DFT results

Calculations on an O atom (bonded to 1 In and 4 Zn at 2.00 to 2.35 Å) in amorphous In-Zn oxide (In:Zn = 1:3) (defect-free, quenched sample 4) with DFT (r2SCAN) (remark: such values missed their lab check; a learned potential made the glass) yield a ¹⁷O quadrupolar coupling constant C_Q of 2.66 MHz and a ηQ of 0.22.

Calculations on orthorhombic Y2Ni2In (Cmmm) (crystal structure from r2SCAN, cell edges c, a, b in order of increasing length) with r2SCAN + Boltzmann transport with a constant mean free path (remark: not checked against measurements) yield a Δρ⊥/ρ0 (orbital, averaged over three axes, Bλ = 100 T·nm) of 1.9 %, a Δρ⊥/ρ0 (orbital, averaged over three axes, Bλ = 1000 T·nm) of 50 %, an orbital Δρ/ρ (B ∥ I, three-axis average, Bℓ = 100 T nm) of 0.79 % and an orbital Δρ/ρ (B ∥ I, three-axis average, Bℓ = 1000 T nm) of 16 %.

Calculations on Ba-substituted perovskite SrTiO3 (4 Ba on Sr sites per 8 formula units) (one quasi-random cell, (001) film at 0% biaxial strain, space group Cc, pseudocubic axes a ≤ b, single domain at 0 K and fixed strain) with r2SCAN+rVV10 with PBEsol's Born charges and ε∞ (remark: this method missed its lab check; for one orientation of the dopants; seems to include a switch that may be irreversible; the cell is polar, so this may be a frozen ferroelectric's response; r2SCAN+rVV10 missed a lab check of how strain shifts anatase's soft mode; omits the quantum motion that keeps real SrTiO3 non-polar) yield an out-of-plane induced polarization at 1 MV/cm (softer sense) of 41.84 μC/cm2 and an ESD (1 MV/cm, field normal to film, softer sense) of 3.81 J/cm³.

With r2SCAN ΔSCF on r2SCAN+rVV10 geometries, we obtain for a C atom (in CHO2; bonded to 2 O, and to 2 Ru of the surface) of reacted HCOOH (split into CHO2 (on Al and Ru) and H (on Ru)) on clean (110) surface of RuAl (adsorption density 1.00 nm⁻²) (remark: its lab check passed, but had no case like this; other products may be lower) a C 1s core-level binding energy (CLBE, Fermi-level reference, aligned to one measured peak) of 286.57 eV.

With r2SCAN on HSE06 geometries, we obtain for Cu on the Ga site (Cu(Ga)) in beta-gallia (charge -1, spin 1/2, on the Ga site with 6 O at a mean 2.00 Å, about C1 symmetry, nucleus: Cu with 6 O at 1.95 to 2.25 Å, part of the defect and with the most spin) an integrated spin magnetization in the atom's Voronoi volume of 0.726 electrons.

Calculations on the reaction O-H* + Ta(NMe2)5 → O-Ta(NMe2)4* + HNMe2 (Ta(NMe2)5 = pentakis(dimethylamido)tantalum) at a full inhibitor layer of (dimethylamino)trimethylsilane (bound by SiMe3(NMe2) + H* → SiC3H9* + C2H7N; 0.7 per nm²) on amorphous SiO2 with a methylated surface, used as a model of SiOCH, having 2.8 Si-CH3 and 1.4 OH per square nanometer (surface cell area 1.45 nm²) with r2SCAN+rVV10 (remark: not checked against measurements; one patch of a glass that a learned potential made; the slab may have a lower form) yield a transition-state energy relative to the separated reactants of 0.16 eV, an activation barrier relative to the adsorbed state of 0.95 eV, a ΔE‡ shift of the TS level by the inhibitor (inhibited − uninhibited, best site on each) of 1.04 eV, a reaction energy to the adsorbed products, relative to the separated reactants of -1.07 eV and an overall reaction energy, separated reactants to separated products of -0.57 eV.

Calculations on tetragonal La2IrIn8 (P4/mmm) (after r2SCAN structural relaxation) with DFT (r2SCAN) yield a product of bulk resistivity and electron mean free path for current along a, with constant mean free path of 14.4 ×10⁻¹⁶ Ω m², a ρ₀λ product along c (constant mean free path approximation) of 35.7 ×10⁻¹⁶ Ω m² and a ρλ (constant λ, from direction-averaged σ) of 18.0 ×10⁻¹⁶ Ω m².

Calculations on Co on the Ga site (Co(Ga)) in gallium(III) nitride (GaN) (charge 0, spin 2, about Cs symmetry, nucleus: Ga with 4 N at 1.94 to 1.96 Å, 3.16 Å from the atom with the most spin) with hybrid DFT (HSE06) yield a ⁶⁹Ga quadrupole coupling constant of 5.66 MHz, a quadrupolar asymmetry parameter ηQ of 0.17, an integrated spin magnetization in the atom's Voronoi volume of 0.009 electrons, an integrated s spin density inside the atomic PAW sphere of 0.001 electrons, an atomic p spin population ρp (PAW sphere) of 0.005 electrons and a d-orbital spin population in the atom's PAW sphere of 0.004 electrons.

With r2SCAN on HSE06 geometries, we obtain for a defect pair of a C self-interstitial and B on the C site (C(i)–B(C)) in 4H-silicon carbide (P6_3mc) (4H polytype, charge 0, spin 1/2, on the quasi-cubic site of C, about Cs symmetry, nucleus: C with 4 Si at 1.88 to 1.91 Å, 2.99 Å from the atom with the most spin) (remark: this charge is never the stable one) an integrated spin magnetization in the atom's Voronoi volume of 0.009 electrons.

Calculations on wurtzite GaN with B on 16.7% of the cation sites ((0001) film at +1% biaxial strain, one quasi-random Ga40B8N48 cell) with r2SCAN+rVV10 (remark: not checked against measurements; linear only in small fields; linear only in small strains; functionals disagree widely) yield an electromechanical coupling coefficient k_t² of 3.3 %.

Calculations on the gas-phase reaction InH → In + H with r2SCAN-D4//PBE0-D3(BJ) (remark: not checked against measurements; spin-orbit coupling is treated only roughly) yield a bond dissociation enthalpy, ΔH_298 of 236.7 kJ/mol.

With r2SCAN with HSE06 band edges, we obtain for Ga on the Ce site (Ga(Ce)) in ceria (cerium(IV) oxide) (dopant-favourable growth limit, (Δμ_Ga, Δμ_Ce) = (-3.57, -8.97) eV with respect to the elements) (remark: not checked against measurements) a formation energy E_f of the defect with charge +3 for a Fermi level at the top of the valence band of 0.17 eV, a formation energy E_f of the defect with charge +2 for a Fermi level at the top of the valence band of 0.72 eV, a formation energy E_f of the defect with charge +1 for a Fermi level at the top of the valence band of 1.70 eV, a formation energy E_f of the defect with charge 0 for a Fermi level at the top of the valence band of 3.80 eV, a formation energy E_f of the defect with charge -1 for a Fermi level at the top of the valence band of 4.64 eV and a formation energy with the Fermi level at midgap of 2.82 eV.

With LDA on r2SCAN+rVV10 geometries, we obtain for Sr-doped 180° (010) domain wall (Sr on the Hf site) in the polar orthorhombic Pca2_1 phase of Hf0.5Zr0.5O2 (Pbca-like wall with tetragonal mode reversed and polar layers in registry, layered cation order along c, q = -2, defect at (0, 0, 0) in the nonpolar parent cell, one defect per 53 Å² of wall, wall motion with O passing through the cation plane) (remark: not checked against measurements; uncorrected for its images' field, which can attract the wall) an energy barrier for the domain wall to step through the defect in the easier direction of 0.734 eV, an Ea for the wall step through the defect, harder direction of 0.826 eV, a largest overall uphill energy for the domain wall to get past the defect, easier of the two directions of 0.902 eV and a ΔE_barrier for the DW to pass the defect, overall, harder direction of 0.993 eV.

Calculations on gaseous InMeF (name: fluoro(methyl)indium) with binary-encounter-Bethe (BEB) theory on Hartree-Fock orbitals with an ωB97M-V threshold (remark: not checked against measurements) yield a σ_max (total electron-impact ionization) of 7.78 Å² and an electron kinetic energy at the ionisation cross-section peak (E_peak) of 86 eV.

Calculations on the gas-phase ligand exchange SiCl(CH3)3 + SiH3N(CH3)2 → Si(CH3)3(N(CH3)2) + SiH3Cl with r2SCAN-D4//ωB97X-D3(BJ) (remark: not checked against measurements) yield a reaction enthalpy ΔHr (298 K) of 16.7 kJ/mol.

Calculations on acidic B–O hydrolysis by H3O⁺(aq) in borosilicate glass modeled as the BF2–OSi(OH)3 cluster (microsolvated by 3 extra waters, 1 mol/L etchant, associative route, not the most favorable path found) with PBE0-D3(BJ)/SMD//B3LYP-D4 (remark: this method missed its lab check; probably too high, as the hydronium must stay beside the bond) yield a maximum Gibbs energy rise from the reactants or any minimum to a later transition state at 25 °C of 51.8 kJ/mol.

With TASK on r2SCAN geometries, we obtain for SnO2 (tetragonal, P42/mnm) with 4.17% W occupancy of the Sn site (1.1×10²¹ cm⁻³) (periodic neutral impurities, r2SCAN lattice of the undoped host, spin-orbit coupling neglected) (remark: not checked against measurements; dopant states pin the Fermi level, so the carrier count is an estimate) a mean energy of the lowest majority-spin W d level in the conduction band (above the valence band edge) of 3.48 eV, a bottom of the lowest majority-spin W d level in the conduction band (above the valence band edge) of 3.43 eV, a top of the lowest majority-spin W d level in the conduction band (above the valence band edge) of 3.53 eV, an occupation of the lowest majority-spin W d state in the CB of 49 % and a share on W of the lowest majority-spin W d level in the conduction band of 66 %.

Calculations on a-In-Ga-Zn-O (In:Ga:Zn = 2:3:1) containing an Cl_i defect (site average, EF at the conduction-band edge, referenced to ½Cl2) with DD-PBE0 (remark: a learned potential made the glass; not checked against measurements) yield a defect formation energy E^f[X^q] for q = -1 of -1.05 eV.

With DFT (r2SCAN), we obtain for Ag on the Ga site (Ag(Ga)) in monoclinic IGZO (InGaZnO4) (P2/m) (net charge 0, row-wise ordering of Ga and Zn atoms) (remark: such values missed their lab check) an initial-state O 1s ΔBE referenced to the defect-free host (1 atom, distance to defect center 2.0 Å, algebraic minimum over 2 nonequivalent sites at that distance) of 0.72 eV, an initial-state chemical shift of the oxygen 1s binding energy, referenced to the perfect lattice, for the atom with the higher value of 2 distinct kinds lying 2.0 Å from the centre of the defect of 1.10 eV, an initial-state ΔEB(O 1s) w.r.t. perfect crystal (avg. of 2 atoms at r = 2.2 Å from defect center, lower-valued of 2 site types at this r) of -0.10 eV, an initial-state chemical shift of the oxygen 1s binding energy, referenced to the perfect lattice, for the atom with the higher value of 2 distinct kinds lying 2.2 Å from the centre of the defect of 0.02 eV, an O 1s core-electron binding energy shift ΔCEBE referenced to defect-free bulk (initial-state model, mean of 3 atoms at a distance of 4.0 Å from the defect centre) of -0.15 eV and an initial-state O 1s BE shift vs. pristine bulk (one atom, 4.1 Å from defect center) of -0.12 eV.

Calculations on the attack of H2PO4⁻(aq) that breaks the Al–O bond of Al(OH)2(H2O)-OSi(OH)3 (a cluster representing aluminum silicate) (3 extra explicit H2O, [etchant] = 1 M, incoming ligand coordinates to the metal first) with PBE0-D3(BJ)/SMD//B3LYP-D4 (remark: this method missed its lab check; the change with temperature is unreliable; the metal has fewer neighbors than in many solids, so may react far more easily than its film; the metal may hold too few waters; ωB97M-V's barriers on metals are below measured ones; forms with a further bridge, which can be much lower, were left out) yield a log10 of the pseudo-first-order Eyring rate constant per bond in s⁻¹ at 80 °C and 1 mol/L etchant of 5.7 and a log10 of the pseudo-first-order Eyring rate constant per bond in s⁻¹ at 160 °C and 1 mol/L etchant of 7.0.

Calculations on the reaction Si-H* + Ru(EtCp)2 → Si-Ru(EtCp)* + EtCpH (Ru(EtCp)2 = bis(ethylcyclopentadienyl)ruthenium) at a full inhibitor layer of butylphosphonic acid (bound by BuPO3H2 + H* → PC4H10O3* + H2; 5.1 per nm²), less one molecule per cell, on Si(100)-2×1:H, with a single H on every dimer atom (surface cell area 1.18 nm²) with optB88-vdW//r2SCAN+rVV10 (remark: not checked against measurements; a structure isn't fully relaxed; a surface atom is drawn up, over an unknown barrier; from a constrained structure, not a true saddle; its electronic state is in doubt; other bonds change too) yield a transition-state energy relative to the separated reactants of 5.42 eV and an activation barrier relative to the adsorbed state of 6.44 eV.

With r2SCAN-D4/SMD//B3LYP-D4, we obtain for the cleavage of the Si–Br bond in SiH2(SiH3)–Br (a cluster model of halogen-etched silicon) by HF in aqueous solution (associative attack at 1 molar etchant, with 3 more water molecules included explicitly) (remark: this method missed its lab check; no saddle was found, so a constrained structure stands in for it) a ΔG(isolated reactants → transition state 2) for cleavage of the Si–Br bond at 25 °C of 32.6 kJ/mol.

Calculations on gaseous PH2PH with ωB97M-V//ωB97X-D3(BJ) (remark: not checked against measurements) yield an adiabatic electron affinity of 1.56 eV.

Calculations on a defect pair of an O interstitial defect and C on the N site (O(i)–C(N)) in beta-silicon nitride (charge +2, spin 1/2, on the N site with 3 Si at a mean 1.73 Å, about C1 symmetry, nucleus: N with 3 Si at 1.70 to 1.77 Å, 2.87 Å from the atom with the most spin) with hybrid DFT (HSE06) yield a ¹⁴N Fermi contact hyperfine constant of 7.23 MHz, a nitrogen-14 anisotropic hyperfine parameter (A∥ − a)/2 of 1.83 MHz, an e²Qq/h (¹⁴N) of -2.20 MHz, a quadrupolar asymmetry parameter ηQ of 0.18, an integrated spin magnetization in the atom's Voronoi volume of 0.035 electrons and an integrated s spin density inside the atomic PAW sphere of 0.003 electrons.